First-principles data

Compound, Case, Theory, Remark, Result
SiH₂Cl₂ adsorbed on tetragonal SrTiO₃(001) with a hydroxylated SrO termination carrying 3.3 OH shared between two Sr atoms and 3.3 lattice OH per square nanometre, "coverage 0.83 per nm², intact", r²SCAN+rVV10, "not checked against measurements; partly dissociated, with a bond stretched by over 18%; the real surface's reconstruction is left out; the surface is metastable, as it has a lower form; at best metastable, as a reacted form is lower in r2SCAN+rVV10; a bond of the surface opens", Ead (negative values indicate attraction to the surface) -2.62 eV
"Si₃H₈* on CsCl-structured RuSi(110), Ru/Si-terminated, precovered with 14.4 Si nm⁻²", 0.97 nm² cell, rev-vdW-DF2, this method missed its lab check on clean surfaces, "adsorption energy, with more negative values meaning stronger binding -0.54 eV"
N₂H₄(ads) on PF₃-precovered Ir(111) with a PF₃ areal density of 2.9 × 10^14 cm⁻², 1.03 nm² cell, rev-vdW-DF2, this method missed its lab check on clean surfaces, "adsorption energy, with more negative values meaning stronger binding -1.80 eV; adsorption energy difference from the bare surface (positive if weaker) -0.07 eV"
Zr(NEtMe)4 adsorbed on a free monolayer of h-BN, "coverage 0.74 per nm², intact", r²SCAN+rVV10, not checked against measurements, Ead (negative values indicate attraction to the surface) -0.79 eV
SiHCl3 adsorbed on α-cristobalite SiO2(101) with 4.9 F per nm², "coverage 0.61 per nm², intact", ωB97M-V//r²SCAN+rVV10, not checked against measurements, Ead (negative values indicate attraction to the surface) -0.38 eV
O₂ adsorbed on the amorphous Ta₂O₅ surface carrying 4.7 OH per square nanometre, "coverage 0.79 per nm², intact", rev-vdW-DF2//r²SCAN+rVV10, "not checked against measurements; one small patch, and a learned potential made the glass; the surface is metastable, as it has a lower form", Ead (negative values indicate attraction to the surface) -0.16 eV
"trisilylamine adsorbed on hydroxylated β-Ga2O3(010), with 5.8 terminal OH and 5.8 bridging OH per nm²", "coverage 0.73 per nm², intact", rev-vdW-DF2//r²SCAN+rVV10, not checked against measurements, Ead (negative values indicate attraction to the surface) -0.62 eV
"SiMe3(NMe2) adsorbed on GaN(0001), with three F for every four top Ga atoms", "coverage 0.95 per nm², intact", ωB97M-V//r²SCAN+rVV10, not checked against measurements; the slab has an unscreened polarization field; a bond of the surface opens, Ead (negative values indicate attraction to the surface) -2.06 eV
Ru(acac)3 adsorbed on Ru(10-15) precovered with 5.9 CO per nm², "1.69 nm² cell, acac: acetylacetonate", rev-vdW-DF2, this method missed its lab check on clean surfaces, "adsorption energy, with more negative values meaning stronger binding -4.14 eV; adsorption energy difference from the bare surface (positive if weaker) 1.46 eV"
Ti(CH3)2Cp2 adsorbed on Si-terminated C54-TiSi2(111) precovered with 2.8 (Cp) per nm², 1.82 nm² cell, rev-vdW-DF2, this method missed its lab check on clean surfaces, "adsorption energy, with more negative values meaning stronger binding -0.75 eV; adsorption energy difference from the bare surface (positive if weaker) -0.08 eV"
Al(N(CH3)2)2(dmap) adsorbed on Al-terminated Ni2Al3(10-11), dmap: 1-dimethylamino-2-propoxide, RPBE//rev-vdW-DF2, the same calculation in rev-vdW-DF2 missed its lab check, "adsorption energy, with more negative values meaning stronger binding -1.09 eV; formation energy referenced to solid Al and gas-phase CH₄, H₂O, NH₃ and H₂ 7.83 eV"
N₂H₄(ads) on CO-precovered Mo(321) with a CO areal density of 9.0 × 10^14 cm⁻², 1.11 nm² cell, rev-vdW-DF2, this method missed its lab check on clean surfaces; the layer rearranges into a lower form than its reference; the layer has a lower arrangement that the search missed; the search may have missed a lower arrangement of the layer, "adsorption energy, with more negative values meaning stronger binding -2.36 eV"
CH3 adsorbed on Si-terminated tetragonal MoSi2(112) precovered with 6.5 CH3 per nm², 1.24 nm² cell, r²SCAN+rVV10//rev-vdW-DF2, "the same calculation in rev-vdW-DF2 missed its lab check on clean surfaces; the surface itself rearranges; the layer rearranges into a higher form than its reference, and a lower one may exist; the layer has a lower arrangement that the search missed; may include a further rebuilding of the surface", "adsorption energy, with more negative values meaning stronger binding -1.22 eV; adsorption energy difference from the bare surface (positive if weaker) 1.58 eV"
SF₆ on clean Si₀.₅Ge₀.₅(100)-p(2×2) with buckled dimers, "coverage 0.82 per nm², intact", rev-vdW-DF2//r²SCAN+rVV10, "the same calculation in r2SCAN+rVV10 missed its lab check; one random arrangement of the alloy; at best metastable, as a reacted form is lower in r2SCAN+rVV10", Ead (negative values indicate attraction to the surface) -0.23 eV
ClF₃ on fluorinated cubic bixbyite In₂O₃(111) with F_br at 3.4 nm⁻², "coverage 0.56 per nm², intact", RPBE-D3//r²SCAN+rVV10, "not checked against measurements; partly dissociated, with a bond stretched by over 18%; at best metastable, as a reacted form is lower in r2SCAN+rVV10", Ead (negative values indicate attraction to the surface) -1.08 eV
AlCl₃ on the Al/Sc-terminated Al₃Sc(111) surface at an initial Sc adatom coverage of 10.3 nm⁻², 1.16 nm² cell, RPBE//rev-vdW-DF2, the same calculation in rev-vdW-DF2 missed its lab check on clean surfaces; the program warned about an electronic state; an adsorbed state may be short-lived; it may split as it lands, "adsorption energy, with more negative values meaning stronger binding -3.57 eV; adsorption energy difference from the bare surface (positive if weaker) -2.66 eV"